Computed values

Q: What does r2SCAN+rVV10 give for the band of the Si-O stretch of OH bonded to Si (mixed with the motion of the slab's own bonds; the lower in wavenumber of 2 such; 3 modes per cell) at the reacting site after the step O-SiMe3* + MoO2Cl2 → O-MoO2Cl* + SiMe3Cl (earlier: SiMe3(NMe2) binds at O-H and loses NMe2 as HNMe2) on α-cristobalite SiO2(101) surface with 4.9 single silanol groups per nm² (1.6 nm² surface cell) (remark: such values missed their lab check in r2SCAN+rVV10; the product may have lower forms)?
A: The harmonic vibrational frequency of the band's lowest mode is 900 cm^-1, the maximum harmonic wavenumber among the band's modes is 939 cm^-1, the harmonic wavenumber for polarization perpendicular to the surface is 920 cm^-1 and the harmonic wavenumber ν̃ probed by an in-plane electric field is 927 cm^-1.